compound & system & method & remark & ΔE_ads (negative means binding) [eV] \\
\hline
2,2,6,6-tetramethyl-3,5-heptanedione (enol) adsorbed on amorphous SiO2 with 2.1 OSiMe3 and 2.1 OH per nm² & coverage 0.69 per nm², intact & r2SCAN+rVV10 & not checked against measurements; distant slab atoms move, so it may depend on the cell's size; one small patch, and a learned potential made the glass; the surface is metastable, as it has a lower form; at best metastable, as a reacted form is lower in r2SCAN+rVV10 & -0.89 \\